P substituting for Ru at the Σ3 (112)[1-10] symmetric tilt grain boundary in CsCl-type RuAl, one solute atom per 0.87 nm² / r2SCAN (remark: not checked against measurements; the host has moments that may be an artifact) / minimum segregation energy over all sites, relative to a substitutional site in bulk RuAl (negative if bound) -1.03 eV